1. NbOBr$_{2}$ in C2: r2SCAN+rVV10 stabilisation energy of the polar phase relative to the non-polar reference 2.1 meV per atom, polarization switching barrier 2.1 meV per atom
2. NaMgBi in P4/nmm: r2SCAN+rVV10, an upper bound stabilisation energy of the polar phase relative to the non-polar reference 0.0 meV per atom, polarization switching barrier 0.0 meV per atom
3. Tm$_{2}$GeI$_{2}$ in R$\bar{3}$m: vdW-DF-cx stabilisation energy of the polar phase relative to the non-polar reference 0.0 meV per atom, polarization switching barrier 0.0 meV per atom
4. NbReO$_{6}$ in I4: r2SCAN+rVV10, an upper bound stabilisation energy of the polar phase relative to the non-polar reference 25.6 meV per atom, polarization switching barrier 25.6 meV per atom
5. tetragonal PbO: r2SCAN+rVV10, an upper bound stabilisation energy of the polar phase relative to the non-polar reference 0.0 meV per atom, polarization switching barrier 0.0 meV per atom
6. K$_{2}$TiTe$_{2}$Se in Cmc2$_{1}$: r2SCAN+rVV10 stabilisation energy of the polar phase relative to the non-polar reference 11.2 meV per atom, polarization switching barrier 11.2 meV per atom
7. Pb2DyTaO6 in R3: r2SCAN, an upper bound stabilisation energy of the polar phase relative to the non-polar reference 10.3 meV per atom, polarization switching barrier 10.3 meV per atom
8. Rb$_{2}$ZrTe$_{2}$Se in Cmc2$_{1}$: r2SCAN+rVV10 stabilisation energy of the polar phase relative to the non-polar reference 7.9 meV per atom, polarization switching barrier 7.9 meV per atom
9. TiO(OH)$_{2}$ in Amm2: r2SCAN+rVV10 stabilisation energy of the polar phase relative to the non-polar reference 42.3 meV per atom, polarization switching barrier 42.3 meV per atom
10. WOSCl in C2: r2SCAN+rVV10 stabilisation energy of the polar phase relative to the non-polar reference 2.5 meV per atom, polarization switching barrier 2.5 meV per atom
11. Li$_{2}$TaVO$_{6}$ in R3: r2SCAN, an upper bound stabilisation energy of the polar phase relative to the non-polar reference 44.6 meV per atom, polarization switching barrier 44.6 meV per atom
12. WO$_{3}$ in R3c: r²SCAN stabilisation energy of the polar phase relative to the non-polar reference 25.7 meV per atom, polarization switching barrier 25.7 meV per atom
13. Ra$_{2}$Nb$_{2}$O$_{7}$ in Cmc2$_{1}$: r2SCAN, an upper bound stabilisation energy of the polar phase relative to the non-polar reference 13.5 meV per atom, polarization switching barrier 13.5 meV per atom
14. PbGe$_{3}$Se$_{4}$ in R3m: vdW-DF3-opt2 stabilisation energy of the polar phase relative to the non-polar reference -1.8 meV per atom
15. SbNS$_{2}$Cl$_{6}$ in Immm: r2SCAN+rVV10 stabilisation energy of the polar phase relative to the non-polar reference 0.0 meV per atom, polarization switching barrier 0.0 meV per atom
16. SnGe$_{2}$Te$_{3}$ in P3m1: rev-vdW-DF2 stabilisation energy of the polar phase relative to the non-polar reference 5.9 meV per atom, polarization switching barrier 5.9 meV per atom